DFT results

compound & case & functional & remark & isotropic HFCC for lanthanum-139 [MHz] & anisotropic ¹³⁹La hyperfine coupling constant b (A∥ = a + 2b) [MHz] \\
\hline
hexagonal La2O3 & Mn_La center, charge 0, spin 2, about C1 symmetry, nucleus: La with 7 O at 2.35 to 2.73 Å, 3.38 Å from the atom with the most spin, mean of 2 alike & DD-PBE0 on HSE06 geometries & hardly checked against measurements for such a metal; the isotropic part lacks core polarization & 4.19 & 0.53 \\